Calculations on Rb₃Au₂Br [I4/mmm] with G0W0 from r²SCAN yield a theoretical difference between the direct and fundamental G0W0 band gaps without excitonic effects of 0.08 eV.
With DFT-r2SCAN, we obtain for FeBe₄ [I4/m] a ρ of 3.67 g/cm^3, an energy relative to the most stable decomposition products of 91 meV atom⁻¹, an E_coh of 4.02 eV atom⁻¹ and an electronic density of states at the Fermi level N(E_F) of 0.16 per eV per atom.
With DFT-r2SCAN, we obtain for Mg3Ta6O11 [P-3m1] a ρ of 9.38 g/cm^3, an energy relative to the most stable decomposition products of 6 meV atom⁻¹ and an E_coh of 6.89 eV atom⁻¹.
Calculations on Na2BaNb4O8 [P63/mmc] with r²SCAN+rVV10 yield a shear modulus of 71 GPa and an elastic modulus (E) of 186 GPa.
Calculations on SrCu₉Zn₄ [I4/mcm] (compare: mixture) with DFT-PBEsol yield a volume V from the PBE functional revised for solids (PBEsol) of 14.02 Å³/atom and an energy of formation ΔE_f (GGA-PBEsol) of -0.104 eV atom⁻¹.
With Boltzmann equation in PET-OMat, on a structure that the potential relaxed and DFT didn't, we obtain for AgCu3NiTa3O12 [R-3] (temperature: 300) a MLIP-BTE ⟨κ_lat⟩ at 300 K of 3.97 W/mK, a highest principal lattice thermal conductivity at 300 K from the Peierls–Boltzmann equation with a machine-learned force field of 4.22 W/mK, a phonon thermal conductivity κ_ph in the direction where it is lowest, from the Boltzmann equation with an ML potential at 300 K of 3.85 W/mK, an anisotropy factor κ_lat(max)/κ_lat(min) at T = 300 K from the BTE with MLIP force constants of 1.10, a κ_L,avg (300 K, isotopically pure, BTE, MLIP) of 4.00 W/mK and a MLIP-BTE average phonon linewidth normalized by frequency at 300 K of 2.56 %.
With DFT-HSE06, we obtain for ScRuNOF₆ [Aea2] a theoretical lowest direct bandgap of 3.21 eV.
Calculations on Ni3GeO6 [R3] (double counting: following, bands: r2scan, kelvin: 600, wavelength: 633) with r²SCAN+DMFT at 600 K with no U on the anions, paramagnetic, at long wavelengths yield a DMFT refractive index n in the long-wavelength limit of 3.02.
Calculations on (S₂)(AsCl₃) [P1̄] with DFT-HSE06 yield a theoretical lowest direct bandgap of 1.37 eV.
Calculations on NdHf3S6 [Cmcm] with r²SCAN+rVV10 yield a smallest principal plasma frequency ħω_p of 2.56 eV, a principal plasma energy ratio ħω_p,mid/ħω_p,max of 0.97, a solar-weighted absorptance of a planar surface of 59 %, a visible light transmittance of a film 10 nm thick of 70 %, a quasi-static Q_LSPR (−ε_1/ε_2) at 633 nm of 0.00 and a reflectance R at λ = 633 nm of 18 %.
Calculations on CaBi₃O₇ [Pnma] with DFT-r2SCAN yield a formation enthalpy of -1.42 eV atom⁻¹.
With DFT-r2SCAN, we obtain for LuZnF5 [C2/c] a net spin moment of 0.00 Bohr magnetons per atom.
With isotropic Eliashberg theory in r²SCAN, we obtain for Sc3O2N [P-3m1] a T_c (isotropic Migdal–Eliashberg) of 5.7 K.
Calculations on AgSnSbSe₃ [P3m1] with r²SCAN+rVV10 yield a V/N of 24.7 Å³/atom.
With DFT-r2SCAN, we obtain for the (0 1 0) facet of Sr₂AlRhO₆ [Cm] a VBM depth below vacuum of 5.53 eV.
Calculations on SmOF [R-3m] with r²SCAN, at 300 K with vibrations yield a vibrationally corrected r²SCAN volume at 300 K of 14.38 Å³/atom.